Calculated properties

r2SCAN+rVV10 gives Al2Te3 (Cc) a density of 4.55 g/cm³, an energy above competing phases of 5 meV/atom and a cohesive energy of 3.52 eV/atom. Measurements on Al2Te3 (hexagonal, P63mc) find a density of 4.5 g/cm³. Measurements on Al2Te3 (phase not stated) find a cohesive energy of 3.36 eV per atom (heats of formation). r2SCAN gives the (10-17) surface of rhombohedral CaAl2As2 (R-3m) a surface energy of 0.78 J/m2.